intermetallic Y2Hf2Ni3 (R-3m); r2SCAN meta-GGA; density: 8.403 g cm⁻³; average nearest-neighbour interatomic distance: 2.690 Å; cell length a: 4.369 Å; lattice parameter c: 25.49 Å; d_avg (Ni site to first-shell neighbours): 2.892 Å